1. (11-20)-oriented K5AuP2 surface (No. 166), 11.1 Å thick film: DFT (PBEsol) E_surf 0.36 J/m2
2. TiVRhGa (No. 216), copper-for-rhodium substitution, on 1 of 8 sublattice sites: r2SCAN+rVV10 total spin moment m_s of the cell 26 μB, largest atomic spin magnetic moment 2.475 μB
3. MnAu4Al2 (I4/mmm): HSE06 hybrid DFT electronic density of states near the Fermi level (within about 0.4 eV) 0.297 states/eV per atom, largest atomic spin magnetic moment 4.289 μB
4. NbMn8Ru3 (No. 156), neutral ruthenium vacancy defect (next to 12 Mn, 3 Nb and 1 Ru), 36-atom cell, μ_i = μ_i(pure element): r2SCAN+rVV10 ΔE_f 3.80 eV